Relaxed structures from a DFT study of a Ga vacancy near the interface of Al2SiO5 on GaN(0001)

They can include metastable forms and reference structures, such as a clean host or a free molecule. Learned potentials proposed many of the starting structures, and made any amorphous part.

A periodic cell (Al30Ga74H4N75O76Si15, charge +3), relaxed in r2SCAN:
274
Lattice="11.4785 0 0 -0.4415 11.47 0 0.5053 -0.5656 23.5528" pbc="T T T"
N 3.607 0.925 0.043
N 0.49 1.668 0.102
N 2.714 3.964 0.097
N 8.102 5.546 0.088
N 10.302 7.84 0.079
N 7.259 8.61 0.065
N 1.005 10.129 0.073
N 9.401 10.872 0.103
Ga 8.476 0.709 0.54
Ga 5.404 1.496 0.497
Ga 3.646 7.53 0.541
Ga 7.592 3.742 0.592
Ga 4.532 4.502 0.563
Ga 1.433 5.298 0.635
Ga 9.895 6.008 0.633
Ga 6.723 6.826 0.625
Ga 5.867 9.831 0.579
Ga 2.828 10.558 0.61
Ga 2.27 2.194 0.708
Ga 10.729 3.007 0.71
Ga 0.601 8.325 0.679
Ga 8.964 9.077 0.739
Ga -0.311 11.379 0.748
N 8.493 0.688 2.519
N 5.417 1.445 2.487
N 4.528 4.477 2.538
N 3.633 7.563 2.543
N 5.871 9.887 2.548
N 2.314 2.187 2.637
N 10.715 2.986 2.649
N 7.617 3.746 2.556
N 1.442 5.297 2.599
N 9.845 6.039 2.603
N 6.751 6.813 2.592
N 0.584 8.326 2.623
N 2.775 10.618 2.581
N 8.976 9.099 2.665
N -0.326 11.376 2.672
Ga 4.963 6.268 3.108
Ga 6.733 0.195 3.184
Ga 3.668 0.924 3.21
Ga 8.931 2.47 3.203
Ga 5.847 3.222 3.174
Ga 2.768 3.994 3.195
Ga 11.165 4.776 3.25
Ga 8.065 5.531 3.199
Ga 1.91 7.058 3.246
Ga 7.181 8.602 3.199
Ga 4.104 9.343 3.169
Ga 0.555 1.697 3.277
Ga 10.3 7.815 3.259
Ga 1.024 10.11 3.257
Ga 9.371 10.897 3.252
N 5.849 3.222 5.137
N 4.961 6.253 5.061
N 6.743 0.195 5.157
N 3.653 0.923 5.186
N 0.554 1.693 5.23
N 8.939 2.475 5.174
N 2.748 3.986 5.16
N 11.159 4.779 5.21
N 8.045 5.544 5.193
N 1.928 7.063 5.227
N 10.305 7.828 5.226
N 7.18 8.606 5.173
N 4.11 9.353 5.157
N 1.011 10.109 5.221
N 9.379 10.891 5.211
Ga 6.67 6.819 5.672
Ga 3.733 7.549 5.713
Ga 11.595 -0.095 5.843
Ga 8.499 0.697 5.818
Ga 5.411 1.456 5.801
Ga 2.33 2.208 5.82
Ga 10.709 2.985 5.804
Ga 7.598 3.74 5.777
Ga 4.519 4.503 5.771
Ga 1.461 5.271 5.816
Ga 9.82 6.045 5.81
Ga 8.953 9.096 5.805
Ga 5.861 9.89 5.783
Ga 2.781 10.607 5.821
Ga 0.603 8.327 5.861
N 4.498 4.503 7.686
N 6.359 6.84 7.685
N 4.035 7.412 7.723
N 11.584 -0.118 7.82
N 8.509 0.697 7.794
N 5.398 1.456 7.773
N 2.316 2.19 7.803
N 10.713 2.995 7.768
N 7.584 3.751 7.754
N 1.457 5.291 7.786
N 9.757 6.05 7.774
N 0.675 8.294 7.844
N 8.941 9.061 7.785
N 5.865 9.908 7.762
N 2.786 10.55 7.812
N 5.09 6.652 8.243
Ga 7.948 5.545 8.33
Ga 6.735 0.224 8.405
Ga 3.647 0.907 8.405
Ga 0.532 1.693 8.402
Ga 8.952 2.496 8.378
Ga 5.782 3.288 8.35
Ga 2.797 4.014 8.386
Ga 11.15 4.78 8.38
Ga 10.318 7.806 8.397
Ga 7.153 8.647 8.393
Ga 9.366 10.869 8.446
Ga 2.048 7.001 8.456
Ga 4.162 9.35 8.455
Ga 1.003 10.112 8.488
N 5.785 3.266 10.319
N 11.183 4.789 10.348
N 8.016 5.559 10.27
N 10.322 7.81 10.349
N 7.132 8.561 10.319
N 6.708 0.202 10.384
N 3.617 0.898 10.388
N 0.493 1.7 10.373
N 8.957 2.51 10.356
N 2.755 4.011 10.366
N 2.026 7.06 10.418
N 4.107 9.28 10.393
N 9.307 10.863 10.437
N 0.948 10.154 10.502
Ga 7.573 3.76 10.805
Ga 5.361 1.465 10.938
Ga 2.274 2.206 10.886
Ga 9.817 6.041 10.874
Ga 8.463 0.738 10.987
Ga 10.715 3.027 11.001
Ga 1.468 5.295 10.996
O 4.97 6.255 10.979
Ga 6.762 6.811 10.977
Ga 0.611 8.305 10.975
Ga 8.927 9.031 11.031
Ga 5.851 9.878 10.99
Ga 11.48 -0.043 11.092
Ga 4.478 4.445 11.104
Ga 2.772 10.58 11.076
Ga 3.68 7.617 11.289
H 8.9 8.689 12.52
O 2.181 2.105 12.746
O 7.441 3.798 12.675
O 9.714 5.627 12.725
O 8.246 1.126 12.847
O 5.362 1.736 12.825
O 6.992 6.594 12.837
O 0.937 8.028 12.789
O 5.829 9.743 12.808
O 3.107 10.173 12.809
O 11.001 0.504 12.929
O 11.095 3.234 12.908
O 4.09 4.132 12.926
O 1.3 5.481 12.912
O 3.853 7.283 13.234
Al 6.981 2.241 13.413
Al 8.066 5.278 13.404
Al 11.191 4.919 13.476
Al 0.591 1.847 13.56
Al 3.761 2.071 13.653
Al 2.217 6.707 13.931
Al 5.668 7.114 13.944
Al 9.472 0.41 13.961
O 8.166 10.299 14.032
Si 0.359 8.689 14.17
Si 6.529 9.973 14.211
O 0.953 10.184 14.22
Si 2.595 10.575 14.28
O 10.283 8.44 14.442
O 3.285 0.665 14.535
Si 4.214 4.647 14.468
O 5.491 5.567 14.748
O 6.78 8.385 14.751
O 8.449 4.994 15.043
Al 8.696 8.865 14.958
O 7.098 2.483 15.071
O 4.015 3.138 15.124
O 2.95 5.485 15.139
O 1.121 7.56 15.139
O 0.74 1.817 15.245
O 11.109 5.304 15.227
O 5.928 10.961 15.29
O 9.613 0.899 15.573
O 3.187 9.856 15.601
Si 9.68 4.901 16.019
Al 1.082 0.785 16.547
Al 0.082 6.814 16.543
O 8.808 9.403 16.532
Si 6.638 2.532 16.569
O 10.047 3.445 16.684
O 0.692 10.543 16.749
O 5.274 1.64 16.813
Al 3.564 2.449 16.838
Al 6.162 -0.055 16.958
O 1.89 3.517 16.964
Al 2.841 5.102 17.041
O 9.732 6.225 16.998
O 2.738 0.907 17.219
Al 9.461 1.491 17.173
Al 2.829 10.577 17.175
O 6.744 3.931 17.288
O 1.497 6.208 17.43
O 7.562 1.382 17.453
Al 0.25 3.262 17.475
O 11.245 8.181 17.565
O 4.1 3.939 17.745
O 3.919 6.63 17.683
O 11.362 1.449 17.831
O 6.767 6.836 17.796
O 6.713 10.132 17.933
Si 0.484 9.515 17.983
Si 8.321 9.744 17.997
O 4.389 10.809 18.026
O 2.126 9.15 18.173
Al 8.478 6.737 18.332
O 9.423 -0.199 18.378
Si 5.344 6.913 18.535
Al 2.437 7.396 18.451
Al 5.632 4.116 18.634
O 11.315 4.12 18.926
O 8.592 8.435 18.897
O 9.182 2.497 19.009
Al 5.435 10.017 19.232
O 11.391 10.342 19.212
Al 10.869 0.271 19.274
O 8.831 5.241 19.251
O 4.932 8.307 19.267
Al 7.581 1.727 19.425
Si 9.807 4.01 19.497
O 6.246 2.825 19.647
O 5.401 5.609 19.566
O 2.087 6.976 20.045
O 7.056 0.147 20.054
O 10.727 0.951 20.942
O 10.199 3.692 21.115
O 5.346 10.01 21.082
O 7.833 2.117 21.268
O 1.463 2.57 21.323
O 2.341 4.737 21.313
O 9.388 7.273 21.324
O 8.038 9.846 21.332
O 1.783 -0.368 21.36
O 4.668 2.69 21.419
O 6.36 7.516 21.356
O 2.929 9.021 21.398
Si 6.309 2.981 21.508
O 6.749 4.525 21.502
Al 5.687 5.891 21.525
O 0.279 6.007 21.463
Si 2.434 6.367 21.491
O 4.067 6.681 21.522
O 0.23 8.648 21.467
Si 6.753 10.785 21.499
Al 0.492 4.223 21.586
Al 4.61 8.437 21.575
Al 9.533 2.127 21.697
Al 7.945 8.135 21.716
Al 0.886 1.002 21.8
Al 3.089 3.225 21.797
Si 1.523 9.584 21.846
Si 10.881 7.303 21.865
H 4.049 0.351 22.576
H 8.556 4.994 22.619
H 9.916 10.231 22.637
N 7.2 -0.339 23.264
N 6.369 2.683 23.398
N 2.324 6.521 23.381
N 9.498 1.932 23.531
N 11.695 4.16 23.52
N 5.496 5.716 23.547
N 4.646 8.742 23.524

A periodic cell (Al30Ga74H4N75O76Si15, charge +3), relaxed in r2SCAN:
274
Lattice="11.4785 0 0 -0.4415 11.47 0 0.5053 -0.5656 23.5528" pbc="T T T"
N 3.61 0.923 0.043
N 0.493 1.667 0.096
N 2.72 3.96 0.094
N 8.103 5.542 0.079
N 10.301 7.838 0.069
N 7.26 8.608 0.058
N 1.005 10.128 0.068
N 9.402 10.87 0.098
Ga 8.477 0.706 0.538
Ga 5.406 1.493 0.5
Ga 3.649 7.524 0.547
Ga 7.594 3.739 0.587
Ga 4.537 4.501 0.567
Ga 1.432 5.29 0.625
Ga 9.896 6.005 0.622
Ga 6.728 6.823 0.624
Ga 5.871 9.828 0.578
Ga 2.827 10.557 0.606
Ga 2.272 2.192 0.705
Ga 10.729 3.003 0.703
Ga 0.597 8.326 0.669
Ga 8.964 9.076 0.734
Ga -0.312 11.378 0.742
N 8.493 0.682 2.516
N 5.419 1.442 2.489
N 7.619 3.738 2.545
N 4.535 4.479 2.546
N 5.874 9.883 2.547
N 2.317 2.187 2.634
N 10.715 2.979 2.64
N 1.441 5.286 2.587
N 9.851 6.036 2.586
N 6.761 6.809 2.584
N 3.639 7.554 2.568
N 0.577 8.329 2.614
N 2.774 10.619 2.58
N 8.975 9.097 2.657
N -0.325 11.375 2.666
Ga 4.992 6.262 3.127
Ga 6.736 0.191 3.187
Ga 3.671 0.927 3.21
Ga 8.931 2.464 3.199
Ga 5.855 3.219 3.178
Ga 2.772 3.993 3.192
Ga 11.162 4.768 3.24
Ga 8.074 5.522 3.196
Ga 1.887 7.049 3.213
Ga 7.185 8.592 3.208
Ga 4.108 9.352 3.153
Ga 9.372 10.892 3.249
Ga 0.556 1.696 3.272
Ga 10.29 7.81 3.252
Ga 1.021 10.111 3.252
N 5.855 3.223 5.141
N 4.996 6.266 5.104
N 6.739 0.186 5.16
N 3.656 0.926 5.188
N 0.56 1.692 5.224
N 8.942 2.461 5.167
N 2.755 3.99 5.156
N 11.164 4.765 5.197
N 8.074 5.52 5.155
N 1.891 7.054 5.207
N 10.294 7.824 5.216
N 7.183 8.603 5.164
N 4.103 9.354 5.17
N 1.009 10.111 5.218
N 9.383 10.889 5.205
Ga 3.692 7.542 5.538
Ga 11.591 -0.09 5.843
Ga 8.501 0.689 5.816
Ga 5.417 1.458 5.807
Ga 2.331 2.213 5.817
Ga 10.707 2.976 5.798
Ga 7.613 3.74 5.78
Ga 4.528 4.503 5.783
Ga 1.453 5.256 5.804
Ga 9.828 6.032 5.808
Ga 6.741 6.804 5.777
Ga 0.577 8.336 5.842
Ga 8.946 9.098 5.815
Ga 5.873 9.873 5.787
Ga 2.771 10.618 5.821
N 4.479 4.474 7.687
N 6.776 6.851 7.682
N 11.588 -0.102 7.82
N 8.51 0.688 7.791
N 5.406 1.456 7.779
N 2.306 2.198 7.802
N 10.712 2.977 7.763
N 7.609 3.739 7.753
N 1.449 5.272 7.779
N 9.837 6.033 7.771
N 3.885 7.353 7.766
N 0.619 8.335 7.829
N 8.963 9.108 7.787
N 5.864 9.881 7.766
N 2.764 10.583 7.815
Ga 5.805 3.305 8.345
Ga 8.006 5.556 8.309
N 4.64 6.628 8.314
Ga 6.746 0.213 8.402
Ga 3.646 0.945 8.407
Ga 0.531 1.694 8.408
Ga 8.948 2.485 8.376
Ga 2.795 4.008 8.393
Ga 11.145 4.748 8.383
Ga 10.267 7.817 8.392
Ga 7.176 8.564 8.372
Ga 1.77 6.983 8.511
Ga 4.166 9.5 8.504
Ga 0.986 10.136 8.502
Ga 9.371 10.875 8.45
N 5.797 3.27 10.319
N 8.049 5.545 10.276
N 7.143 8.573 10.329
N 6.707 0.199 10.383
N 3.619 0.905 10.393
N 0.499 1.704 10.381
N 8.965 2.501 10.357
N 2.761 4.016 10.373
N 11.194 4.781 10.355
N 1.994 7.064 10.425
N 10.32 7.81 10.35
N 4.101 9.29 10.402
N 9.313 10.869 10.444
N 0.946 10.161 10.514
Ga 7.588 3.763 10.801
Ga 5.37 1.471 10.935
Ga 2.277 2.213 10.897
Ga 9.827 6.036 10.878
O 4.976 6.266 10.924
Ga 6.787 6.808 10.941
Ga 8.464 0.737 10.988
Ga 10.714 3.024 11.009
Ga 1.468 5.281 11.02
Ga 0.586 8.323 11.006
Ga 8.924 9.037 11.037
Ga 5.873 9.873 10.998
Ga 11.475 -0.033 11.103
Ga 4.492 4.449 11.099
Ga 2.765 10.595 11.096
Ga 3.678 7.612 11.274
H 8.94 8.706 12.53
O 7.452 3.796 12.675
O 9.726 5.636 12.735
O 8.245 1.123 12.849
O 5.364 1.741 12.825
O 2.185 2.111 12.756
O 6.986 6.586 12.816
O 0.939 8.034 12.805
O 5.818 9.75 12.816
O 3.104 10.174 12.82
O 11.005 0.509 12.939
O 11.099 3.237 12.918
O 4.099 4.151 12.921
O 1.301 5.484 12.923
O 3.852 7.277 13.209
Al 6.985 2.244 13.412
Al 8.071 5.282 13.394
Al 11.191 4.921 13.488
Al 0.594 1.851 13.57
Al 3.767 2.072 13.657
Al 2.219 6.713 13.935
Al 5.678 7.115 13.929
Al 9.471 0.411 13.965
O 8.166 10.3 14.035
Si 0.363 8.695 14.189
Si 6.529 9.974 14.215
O 0.953 10.191 14.231
Si 2.596 10.58 14.291
O 3.29 0.669 14.542
Si 4.219 4.656 14.466
O 10.288 8.441 14.46
O 5.492 5.58 14.749
O 6.786 8.382 14.744
O 8.45 5.002 15.037
Al 8.696 8.864 14.96
O 7.099 2.481 15.072
O 4.019 3.146 15.121
O 2.955 5.493 15.14
O 11.111 5.307 15.238
O 1.129 7.564 15.151
O 0.741 1.822 15.255
O 5.927 10.956 15.297
O 9.614 0.897 15.577
O 3.186 9.859 15.611
Si 9.675 4.904 16.021
Al 0.081 6.811 16.549
O 8.802 9.404 16.535
Al 1.079 0.784 16.554
Si 6.635 2.531 16.567
O 10.041 3.446 16.68
O 5.27 1.641 16.81
Al 3.561 2.452 16.836
O 0.69 10.542 16.755
Al 6.159 -0.055 16.963
O 1.891 3.521 16.962
Al 2.842 5.105 17.042
O 9.727 6.226 17.002
O 2.735 0.909 17.223
Al 9.457 1.491 17.175
Al 2.827 10.579 17.185
O 6.744 3.931 17.286
O 1.497 6.209 17.434
O 7.556 1.38 17.454
Al 0.248 3.263 17.465
O 11.244 8.179 17.571
O 4.1 3.94 17.744
O 3.919 6.633 17.684
O 11.359 1.449 17.832
O 6.765 6.838 17.798
O 6.709 10.131 17.937
Si 0.482 9.513 17.989
Si 8.317 9.744 18
O 4.386 10.813 18.035
O 2.123 9.151 18.181
Al 8.475 6.738 18.335
O 9.418 -0.198 18.381
Si 5.343 6.915 18.538
Al 2.437 7.397 18.454
Al 5.633 4.117 18.633
O 11.312 4.12 18.918
O 8.589 8.435 18.9
O 9.179 2.495 19.005
Al 5.433 10.02 19.239
O 11.385 10.341 19.216
Al 10.865 0.271 19.273
O 8.826 5.239 19.251
O 4.93 8.308 19.271
Al 7.578 1.724 19.424
Si 9.805 4.008 19.492
O 6.246 2.825 19.645
O 5.4 5.609 19.567
O 2.091 6.975 20.047
O 7.048 0.146 20.056
O 10.728 0.951 20.94
O 10.2 3.69 21.109
O 5.346 10.007 21.088
O 7.832 2.114 21.266
O 1.466 2.568 21.316
O 2.344 4.734 21.313
O 9.389 7.272 21.314
O 8.038 9.847 21.33
O 1.787 -0.37 21.354
O 4.668 2.677 21.417
O 6.361 7.513 21.355
O 2.933 9.02 21.399
Si 6.307 2.976 21.508
O 6.744 4.52 21.503
Al 5.687 5.889 21.525
O 0.281 6.005 21.458
Si 2.436 6.364 21.493
O 4.069 6.679 21.525
O 0.235 8.646 21.46
Si 6.752 10.784 21.502
Al 0.494 4.22 21.578
Al 4.612 8.433 21.576
Al 9.534 2.125 21.694
Al 7.947 8.134 21.71
Al 0.888 1 21.794
Al 3.092 3.221 21.794
Si 1.525 9.583 21.842
Si 10.882 7.302 21.857
H 4.054 0.351 22.575
H 8.555 4.99 22.61
H 9.916 10.232 22.631
N 7.201 -0.342 23.265
N 6.369 2.679 23.397
N 2.326 6.518 23.384
N 9.498 1.927 23.526
N 11.695 4.155 23.509
N 5.498 5.714 23.55
N 4.646 8.736 23.53

A periodic cell (Al30Ga74H4N75O76Si15, charge +2, net moment 1 μB), relaxed in r2SCAN:
274
Lattice="11.4785 0 0 -0.4415 11.47 0 0.5053 -0.5656 23.5528" pbc="T T T"
N 3.606 0.927 0.046
N 0.493 1.665 0.099
N 2.718 3.963 0.096
N 8.1 5.541 0.083
N 10.295 7.837 0.069
N 7.254 8.604 0.062
N 1.003 10.129 0.064
N 9.4 10.865 0.104
Ga 8.476 0.701 0.544
Ga 5.404 1.493 0.504
Ga 3.642 7.532 0.546
Ga 7.594 3.735 0.591
Ga 4.534 4.507 0.575
Ga 1.433 5.294 0.636
Ga 9.895 6.005 0.629
Ga 6.72 6.82 0.634
Ga 5.862 9.822 0.59
Ga 2.824 10.558 0.615
Ga 2.271 2.197 0.716
Ga 10.73 3.001 0.71
Ga 0.594 8.326 0.672
Ga 8.956 9.071 0.746
Ga -0.312 11.376 0.752
N 8.49 0.676 2.519
N 5.419 1.442 2.49
N 7.623 3.731 2.547
N 4.538 4.488 2.55
N 3.619 7.568 2.526
N 2.318 2.197 2.645
N 10.719 2.978 2.644
N 1.446 5.289 2.591
N 9.85 6.032 2.589
N 6.748 6.802 2.59
N 0.57 8.332 2.605
N 5.866 9.874 2.552
N 2.767 10.623 2.574
N 8.961 9.09 2.667
N -0.33 11.377 2.672
Ga 4.95 6.298 3.135
Ga 6.73 0.179 3.192
Ga 3.667 0.923 3.217
Ga 8.937 2.454 3.203
Ga 5.855 3.221 3.176
Ga 2.779 4.005 3.21
Ga 11.17 4.77 3.247
Ga 8.071 5.518 3.194
Ga 1.895 7.063 3.243
Ga 7.17 8.582 3.226
Ga 4.089 9.341 3.189
Ga 0.56 1.694 3.285
Ga 10.293 7.811 3.259
Ga 1.02 10.107 3.264
Ga 9.37 10.884 3.26
N 5.865 3.226 5.145
N 4.932 6.323 5.076
N 4.083 9.367 5.14
N 6.74 0.174 5.161
N 3.655 0.936 5.184
N 0.576 1.694 5.237
N 8.958 2.442 5.167
N 2.792 4.013 5.194
N 11.173 4.761 5.2
N 8.071 5.507 5.16
N 1.869 7.066 5.177
N 10.28 7.821 5.213
N 7.159 8.563 5.2
N 1.002 10.113 5.218
N 9.378 10.869 5.215
Ga 4.576 4.567 5.726
Ga 6.677 6.751 5.713
Ga 8.497 0.67 5.824
Ga 5.416 1.448 5.796
Ga 2.354 2.231 5.829
Ga 10.722 2.976 5.806
Ga 7.634 3.716 5.776
Ga 1.465 5.295 5.817
Ga 9.836 6.032 5.799
Ga 3.64 7.587 5.833
Ga 8.926 9.073 5.825
Ga 5.828 9.856 5.798
Ga 2.771 10.617 5.844
Ga 11.592 -0.096 5.852
Ga 0.574 8.331 5.867
N 4.781 4.721 7.706
N 6.545 6.537 7.687
N 3.572 7.662 7.698
N 11.562 -0.084 7.826
N 8.5 0.656 7.793
N 5.412 1.461 7.768
N 2.384 2.303 7.811
N 10.74 2.985 7.767
N 7.666 3.678 7.751
N 1.48 5.314 7.783
N 9.834 6.024 7.764
N 0.536 8.351 7.838
N 8.86 9.023 7.795
N 5.818 9.852 7.765
N 2.738 10.66 7.819
Ga 8.081 5.465 8.323
Ga 6.724 0.156 8.393
Ga 3.649 0.947 8.413
Ga 0.575 1.718 8.398
Ga 8.999 2.431 8.382
Ga 5.894 3.232 8.364
Ga 2.867 4.133 8.397
Ga 11.201 4.767 8.379
N 5.409 5.892 8.351
Ga 1.967 7.103 8.417
Ga 10.261 7.814 8.403
Ga 7.047 8.488 8.362
Ga 4.05 9.296 8.414
Ga 9.343 10.824 8.442
Ga 0.983 10.135 8.473
N 5.809 3.259 10.324
N 8.053 5.527 10.275
N 7.098 8.523 10.302
N 6.705 0.187 10.375
N 3.622 0.923 10.396
N 0.516 1.707 10.371
N 8.98 2.48 10.361
N 2.791 4.047 10.361
N 11.2 4.78 10.353
N 1.977 7.079 10.417
N 10.298 7.806 10.366
N 4.076 9.305 10.392
N 9.303 10.843 10.441
N 0.939 10.164 10.504
Ga 7.606 3.741 10.81
Ga 5.371 1.452 10.942
Ga 2.291 2.234 10.881
Ga 9.833 6.032 10.883
Ga 6.757 6.77 10.941
Ga 8.459 0.714 10.982
Ga 10.73 3.021 11.001
Ga 1.476 5.323 10.987
O 4.954 6.269 11.027
Ga 0.589 8.319 10.978
Ga 8.886 9.009 11.021
Ga 5.825 9.854 10.958
Ga 11.478 -0.042 11.076
Ga 4.508 4.457 11.114
Ga 2.765 10.594 11.068
Ga 3.65 7.631 11.238
H 8.826 8.678 12.516
O 2.185 2.128 12.746
O 7.456 3.791 12.68
O 9.728 5.628 12.74
O 8.244 1.124 12.844
O 5.367 1.736 12.832
O 6.994 6.579 12.818
O 0.947 8.052 12.802
O 5.828 9.769 12.789
O 3.101 10.244 12.818
O 11.005 0.511 12.924
O 11.101 3.236 12.915
O 4.102 4.121 12.932
O 1.307 5.491 12.915
O 3.843 7.306 13.231
Al 6.986 2.238 13.414
Al 8.073 5.281 13.397
Al 11.205 4.92 13.477
Al 0.597 1.849 13.557
Al 3.766 2.096 13.65
Al 2.216 6.735 13.917
Al 5.657 7.121 13.901
Al 9.475 0.414 13.952
O 8.164 10.309 14.025
Si 0.364 8.71 14.178
Si 6.525 9.981 14.191
O 0.951 10.208 14.24
Si 2.592 10.616 14.289
O 10.286 8.46 14.435
Si 4.213 4.663 14.468
O 3.271 0.708 14.563
O 5.486 5.588 14.74
O 6.776 8.389 14.72
Al 8.687 8.864 14.929
O 8.444 5.004 15.043
O 7.101 2.482 15.074
O 4.022 3.157 15.133
O 2.945 5.497 15.136
O 1.12 7.575 15.148
O 0.727 1.819 15.247
O 11.112 5.306 15.232
O 5.927 10.958 15.284
O 9.608 0.894 15.568
O 3.187 9.891 15.608
Si 9.678 4.904 16.014
Al 1.079 0.784 16.545
Al 0.083 6.816 16.538
O 8.792 9.384 16.514
Si 6.63 2.529 16.567
O 10.037 3.444 16.675
O 5.267 1.636 16.808
Al 3.557 2.45 16.829
O 0.69 10.545 16.762
Al 6.154 -0.061 16.949
O 1.883 3.52 16.95
Al 2.835 5.103 17.03
O 9.732 6.224 16.999
O 2.728 0.914 17.235
Al 9.453 1.484 17.166
Al 2.822 10.585 17.187
O 6.73 3.928 17.287
O 1.495 6.21 17.431
O 7.555 1.38 17.453
Al 0.242 3.259 17.455
O 11.242 8.179 17.569
O 3.918 6.628 17.681
O 11.355 1.446 17.826
O 4.086 3.935 17.751
O 6.767 6.832 17.795
O 6.709 10.13 17.925
Si 0.481 9.511 17.99
Si 8.317 9.736 17.98
O 4.386 10.813 18.034
O 2.123 9.148 18.179
Al 8.478 6.735 18.328
O 9.423 -0.207 18.361
Si 5.344 6.91 18.532
Al 2.437 7.393 18.453
Al 5.62 4.11 18.635
O 11.311 4.113 18.91
O 8.591 8.434 18.887
O 9.178 2.492 19.003
O 8.83 5.236 19.247
Al 5.438 10.016 19.231
O 11.382 10.337 19.217
Al 10.862 0.268 19.268
O 4.934 8.307 19.258
Al 7.575 1.725 19.423
Si 9.807 4.004 19.49
O 6.24 2.82 19.644
O 5.398 5.607 19.563
O 2.083 6.971 20.046
O 7.06 0.143 20.053
O 10.725 0.948 20.936
O 10.2 3.684 21.107
O 5.346 10.008 21.078
O 7.83 2.117 21.265
O 1.463 2.567 21.321
O 2.34 4.734 21.31
O 9.383 7.276 21.312
O 8.036 9.842 21.331
O 1.78 -0.371 21.35
O 4.664 2.683 21.417
O 6.358 7.515 21.35
O 2.928 9.022 21.388
Si 6.305 2.978 21.513
O 6.744 4.521 21.497
Al 5.685 5.89 21.53
O 0.263 5.998 21.453
Si 2.437 6.364 21.492
O 4.067 6.682 21.514
O 0.232 8.641 21.459
Si 6.752 10.781 21.502
Al 0.491 4.22 21.587
Al 4.607 8.438 21.579
Al 9.532 2.122 21.695
Al 7.941 8.132 21.72
Al 0.885 0.998 21.798
Al 3.088 3.223 21.8
Si 1.522 9.582 21.841
Si 10.875 7.3 21.859
H 4.048 0.356 22.579
H 8.549 4.99 22.615
H 9.916 10.223 22.637
N 7.198 -0.342 23.263
N 6.366 2.682 23.397
N 2.319 6.52 23.371
N 9.499 1.924 23.527
N 11.695 4.154 23.514
N 5.493 5.717 23.541
N 4.643 8.742 23.518
